{"compound": "fluorite-type SrCl2", "space_group": "Fm-3m", "method": "the Bethe-Salpeter equation for an X-ray absorption spectrum (on r2SCAN's bands)", "cross-section at the first peak of the Cl K edge by the Bethe-Salpeter equation [Mb]": 0.30}
{"compound": "SbI₃Br₂Cl₆", "space_group": "P1̄, no. 2", "method": "the Bethe-Salpeter equation for an X-ray absorption spectrum (on r2SCAN's bands)", "remark": "at one of Cl's 3 sites", "cross-section at the first peak of the Cl K edge by the Bethe-Salpeter equation [Mb]": 0.20}
{"compound": "PdS2Cl6", "space_group": "P-1", "method": "the Bethe-Salpeter equation for an X-ray absorption spectrum (on r2SCAN's bands)", "remark": "at one of Cl's 3 sites", "cross-section at the first peak of the Cl K edge by the Bethe-Salpeter equation [Mb]": 0.39}